DFT results

Ga2AlAsTe3 (Cm, monoclinic)
functional: HSE
magnetic moment per atom: 0.00 μB per atom

Sb2TeS6 (C2/m, monoclinic)
functional: r²SCAN+D4
magnetic moment per atom: 0.00 μB per atom

Ag16Cd7TiSi8O32 (P1)
functional: r²SCAN
magnetic moment per atom: 0.00 μB per atom

Pd2CuAl4 (P4/mmm, tetragonal)
functional: r²SCAN
magnetic moment per atom: 0.00 μB per atom

Fe8PtGa7Te8O48 (P312, trigonal)
functional: HSE
remark: the magnetic order is undecided
magnetic moment per atom: 0.01 μB per atom

Cd2Zn3S5 (R3m)
functional: r²SCAN+rVV10
magnetic moment per atom: 0.00 μB per atom

In17Al18SnP36 (Pm)
functional: r²SCANh
magnetic moment per atom: 0.00 μB per atom

chalcopyrite TlCuS2 (I-42d)
functional: r²SCANh
magnetic moment per atom: 0.00 μB per atom

CdHf4N3 (P63/mmc, hexagonal)
functional: r²SCAN
magnetic moment per atom: 0.00 μB per atom

Li3BaMg (Cmcm, orthorhombic)
functional: r²SCAN+rVV10
magnetic moment per atom: 0.00 μB per atom

Cd2SiAs4 (Pnma)
functional: r²SCAN
magnetic moment per atom: 0.00 μB per atom

ZnIn2GeN4 (Pc)
functional: r²SCAN
magnetic moment per atom: 0.00 μB per atom